DFT results

According to MS2, β-manganese(IV) oxide (#136) has a net magnetization of 0.00 μ_B/atom.
At the r²SCAN level, inverse Heusler Ti2FeGa (F-43m) (+2.4% uniaxial strain along [111]) shows a length of lattice vector a of 6.053 Å, a calculated density of 6.634 g cm⁻³, an average distance from each atom to its closest neighbor of 2.593 Å, a distance from iron to the closest atom in its first coordination shell of 2.579 Å, a distance from Fe to its farthest first-shell neighbor of 2.747 Å and a ⟨ε⊥⟩ of -0.843 %.
At the r²SCAN level, Ti4InPbN2 (#187) (ε_biax = -3.6% in the (0001) plane, all other strains zero) shows a density of states within about 0.2 eV of the Fermi energy of 0.581 states/eV per atom, an E_strain of 35.03 meV/atom and a mean in-plane normal stress in the tension-positive convention of -10.66 GPa.
According to GGA-PBEsol, Ag3Mn3VTe8 (#166) has a ΔEf of -0.07 eV per atom.
According to MACE-MPA-0 (machine-learned potential), TiSiGe (Fdd2) (+3% uniaxial strain along [100]) has a V/N of 15.3 A^3/atom.
At the GGA-PBEsol level, Co2Rh5Pt (I4/mmm) shows a ΔEf of 0.03 eV per atom.
At the GGA-PBEsol level, TiGeSe4O12 (#2) (remark: doubtful) shows an average electron effective mass of 2.97 mₑ.
According to r²SCAN+SOC, FeIrPt6 (#139) (+2% biaxial strain parallel to (001)) has a net magnetization of 0.60 μ_B/atom.
According to GGA-PBEsol, MgCr2O4 (Fd-3m) (remark: not the ground state) has a calculated density of 4.420 g cm⁻³, an average distance from each atom to its closest neighbor of 1.979 Å, a length of lattice vector a of 8.330 Å and a mean Cr-site bond distance (CN = 6) of 1.988 Å. Experimentally, it has a density of 4.415 g/cm³ (magnesiochromite, X-ray density) and a = 8.333 Å (picrochromite, spinel, 299 K, X-ray diffraction).
According to HSE, LaEuAg2Cu2Ge4 (C222) (on the lattice of SrEuAg2Cu2Ge4) has a density of states within about 0.2 eV of the Fermi energy of 0.236 states/eV per atom, a spin polarization ratio near the Fermi energy of 5.07 % and a maximum spin magnetic moment on a single atom of 6.941 Bohr magnetons.
At the HSE level, KBiSn2O6 (#146) shows a bulk modulus K of 132 GPa.
At the HISS level, Lu2Ni2O7 (Fd-3m) shows a lowest ω_opt(Γ) (< 0 if imaginary) of 59.85 cm-1.
At the BEEF-vdW level, Ca2CoCuO4 (#71) (50% unlike-species pairs, Immm ordering) shows a net magnetization of 0.29 μ_B/atom.
According to GGA-PBEsol, Ni4Pt4Cu (#139) (+1.5% biaxial strain parallel to (110)) has a net magnetization of 0.41 μ_B/atom.
According to r²SCAN, a sheet of GeSb2Te4 (+1% uniaxial strain along a shortest lattice vector) has a harmonic average of the effective mass of holes over crystal directions of 0.223 mₑ.
At the PBEsol+SOC level, La3Si2 (P4/mbm) shows a density of states within about 0.2 eV of the Fermi energy of 1.129 states/eV per atom.